DFT results

When the (110) surface of MgSnBi2 (I-42d) (11.9 Å film) is calculated with DFT (r2SCAN), the electron affinity is 4.3 eV.
When BaSr<sub>3</sub>Ir<sub>4</sub> (Pm) is calculated with PET-OMat-S (machine-learned potential), the bulk modulus is 56 GPa.
When an indium-on-tin substitution in VPd<sub>9</sub>Sn<sub>2</sub> (P4/mmm) (on 1 of 4 sublattice sites) is calculated with MS-PBEl (remark: doubtful), the net spin moment of the cell is 2.22 μB.
We ran DFT (r2SCAN) on MgPt<sub>5</sub>Ag<sub>2</sub>(100) (I4/mmm) (t<sub>film</sub> = 5.9 Å) and found that its mean distance to the nearest neighbour is 2.723 Å, its distance between the film's outermost nuclei is 4.208 Å and its shortest distance between two atoms is 2.645 Å.
We ran rVV10 on an atomically thin sheet of Sb<sub>3</sub>AsS<sub>6</sub> (Pmc2<sub>1</sub>) (2-layer) (remark: doubtful) and found that its electron affinity is 4.9 eV.
We ran PET-OMat-S (machine-learned potential) on Nb<sub>2</sub>SC MAX phase and found that its formation energy is -0.8 eV per atom.
When the (311) surface of IrSn2 (Fm-3m) (9.6 Å film) is calculated with DFT (r2SCAN), the density of states within about 0.2 eV of the Fermi level is 0.557 states/eV per atom.
When YCuSe<sub>2</sub> (P3m1) is calculated with hybrid DFT (HSE06), the volume is 23 Å³ per atom.
We ran hybrid DFT (HSE06) on K<sub>2</sub>PdS<sub>2</sub> (Pbam) and found that its volume is 25 Å³ per atom.
We ran AM05 on In<sub>2</sub>GaP<sub>2</sub>As(11-20) (P-3m1) (t<sub>film</sub> = 9.5 Å) and found that its density of states within about 0.2 eV of the Fermi level is 0.348 states/eV per atom.
When TaW2 (C2/m) is calculated with EAM (force field), the volume is 16 Å³ per atom.
When BaNb<sub>6</sub>AgO<sub>9</sub> (Pmm2) (middle dopant pair) is calculated with optPBE-vdW, the density of states within about 0.4 eV of the Fermi level is 0.306 states/eV per atom.